compound	case	theory	remark	result
adsorbed AlCl3 on amorphous InGaZnO4 at an OH coverage of 6.9 groups per nm²	0.86 intact molecules per nm²	r²SCAN+rVV10	not checked against measurements; one small patch, and a learned potential made the glass; the surface is metastable, as it has a lower form; a bond of the surface opens	adsorption energy with respect to 1/2 Al2Cl6(g) -2.24 eV
AlCl3 adsorption on Si0.5Ge0.5(100), each dimer OH-terminated at Si and H-terminated at Ge, in an alternating (zigzag) arrangement along the row	0.82 intact molecules per nm²	HSE06-D3//r²SCAN+rVV10	not checked against measurements; one random arrangement of the alloy	adsorption energy with respect to 1/2 Al2Cl6(g) -1.28 eV
atomic N on the stepped Mo(321) surface	1.8 N atoms per nm², energetically preferred site	r²SCAN+rVV10 on rescaled rev-vdW-DF2 geometries	the same calculation in rev-vdW-DF2 missed its lab check on pure metals	adsorption energy for NH3(g) + * → N* + 3/2 H2(g) (negative if exothermic) -0.71 eV
AlMe2Cl adsorbed on Pt(111), with a quarter layer of O in fcc hollows (2×2)	coverage 0.94 per nm², intact	r²SCAN+rVV10	not checked against measurements; at best metastable, as a reacted form is lower in r2SCAN+rVV10	adsorption energy with respect to 1/2 (AlMe2Cl)2(g) -1.22 eV
AlMe3 adsorbed on bare anatase TiO2(101)	0.86 intact molecules per nm²	ωB97M-V//r²SCAN+rVV10	not checked against measurements	adsorption energy relative to half a TMA dimer in the gas phase -1.11 eV
atomic B on the Si-terminated C54-TiSi2(111) surface	axes a < b < c, 1.5 B atoms/nm², most stable site	r²SCAN+rVV10 on rescaled rev-vdW-DF2 geometries	the same calculation in rev-vdW-DF2 missed its lab check on pure metals; the clean surface is partly reconstructed	adsorption energy for BH3(g) + * → B* + 3/2 H2(g) (negative if exothermic) -0.61 eV
AlMe3 adsorbed on bare GaP(110)	coverage 0.80 per nm², intact	r²SCAN+rVV10	this method missed its lab check	adsorption energy relative to half a TMA dimer in the gas phase -0.86 eV
unpassivated clean AlAs(110) surface	reaction GaCH3(g) → GaCH3* (adsorption of a growth species), 1.36 nm² slab cell	rev-vdW-DF2//r²SCAN+rVV10	not checked against measurements	adsorption energy (negative values indicate binding) -1.67 eV
AlMe2Cl adsorbed on a free monolayer of WS2	0.72 intact molecules per nm²	ωB97M-V//r²SCAN+rVV10	not checked against measurements	adsorption energy with respect to 1/2 (AlMe2Cl)2(g) 0.06 eV
AlMe2Cl adsorbed on Si(111) with one H on each top Si atom	0.87 intact molecules per nm²	ωB97M-V//r²SCAN+rVV10	not checked against measurements	adsorption energy with respect to 1/2 (AlMe2Cl)2(g) 0.20 eV
H-covered InP(001)-2×2	reaction As2(g) → As2* (adsorption of a growth species), one H on each dimer, 1.39 nm² cell	RPBE//r²SCAN+rVV10	not checked against measurements	adsorption energy (negative values indicate binding) -0.20 eV
one H2 molecule on free-standing graphene with a six-atom hole (one ring)	-	r²SCAN+rVV10	r2SCAN+rVV10 missed its lab check on the few such cases measured; the molecule can also react with the sheet	energy of the physisorbed state relative to the separated adsorbate and surface -0.045 eV
H/TaSi2(10-12) (Si-terminated surface)	1.0 H atoms per nm², energetically preferred site	r²SCAN+rVV10 on rescaled rev-vdW-DF2 geometries	the same calculation in rev-vdW-DF2 missed its lab check on pure metals	adsorption energy of H relative to ½ H2(g) (negative = exothermic) -0.41 eV
H adsorbed on Cu(111)	2.0 H atoms per nm², energetically preferred site	r²SCAN+rVV10 on rescaled rev-vdW-DF2 geometries	the same calculation in rev-vdW-DF2 missed its lab check on pure metals	adsorption energy of H relative to ½ H2(g) (negative = exothermic) -0.35 eV
AlMe3 adsorbed on a free monolayer of WSe2	0.66 intact molecules per nm²	rev-vdW-DF2//r²SCAN+rVV10	not checked against measurements	adsorption energy relative to half a TMA dimer in the gas phase -0.05 eV
free-standing 1H-WS2 monolayer with one top-face S monovacancy and a single Ar atom on the sheet	-	RPBE-D3(0) on r²SCAN+rVV10 geometries	r2SCAN+rVV10 missed its lab check on the few such cases measured	adsorption energy (in its physisorption well on the upper side, negative if bound) -0.159 eV
AlMe2Cl adsorbed on GaN(0001), with H on three in four of the top Ga atoms	0.95 intact molecules per nm²	rev-vdW-DF2//r²SCAN+rVV10	not checked against measurements; the slab has an unscreened polarization field; a bond of the surface opens	adsorption energy with respect to 1/2 (AlMe2Cl)2(g) -0.91 eV
clean Ge(001)-2x1	reaction P2(g) → P2* (adsorption of a growth species), 2.56 nm² slab cell	r²SCAN+rVV10	not checked against measurements	adsorption energy (negative values indicate binding) -2.56 eV
F adsorbed on Pd(100)	1.6 F atoms per nm², energetically preferred site	rev-vdW-DF2	this method missed its lab check on pure metals	adsorption energy (F taken from gaseous HF minus ½ H2, negative if exothermic) 0.21 eV
BH3 on clean Rh(111)	1.01 intact molecules per nm²	vdW-DF2	the same calculation in r2SCAN+rVV10 missed its lab check	adsorption energy with respect to 1/2 B2H6(g) -0.80 eV
one Ne atom on free-standing graphene with a ten-atom hole (two fused rings) whose 8 rim atoms each carry one H	-	rev-vdW-DF2 on r²SCAN+rVV10 geometries	r2SCAN+rVV10 missed its lab check on the few such cases measured	energy of the physisorbed state relative to the separated adsorbate and surface -0.043 eV
AlCl3 adsorbed on fluorinated bixbyite Y2O3(111), with 9.3 F per nm²	coverage 0.52 per nm², intact	ωB97M-V//r²SCAN+rVV10	not checked against measurements; one of several forms of this termination	adsorption energy with respect to 1/2 Al2Cl6(g) -2.66 eV
N adsorbed on Ta(110)	1.6 N atoms per nm², energetically preferred site	rev-vdW-DF2	this method missed its lab check on pure metals	adsorption energy for NH3(g) + * → N* + 3/2 H2(g) (negative if exothermic) -2.11 eV
AlMe3 adsorbed on hydroxylated α-Al2O3(1-102), with 4.1 terminal OH and 4.1 bridging OH per nm²	0.82 intact molecules per nm²	HSE06-D3//r²SCAN+rVV10	not checked against measurements; at best metastable, as a reacted form is lower in r2SCAN+rVV10	adsorption energy relative to half a TMA dimer in the gas phase -1.42 eV